[B3LYP] AgAuCd2Ga2Te6 (space group P1): enthalpy of mixing ΔH_mix from the Cm end members AgCdGaTe3 and AuCdGaTe3 = 0.183 meV per atom